Simulation summary

Within r2SCAN+rVV10, cubic zinc-blende Al0.75Sc0.25N with 8.33% of the cations substituted by Mg and 8.33% by Zr (fully relaxed, single Al28Sc12Zr4Mg4N48 SQS) is found to have an average AIM (Bader) charge of Al of 2.48 e, an average AIM (Bader) charge of Sc of 1.86 e, an average AIM (Bader) charge of Mg of 1.69 e, an average AIM (Bader) charge of Zr of 2.25 e and an average AIM (Bader) charge of N of -2.24 e.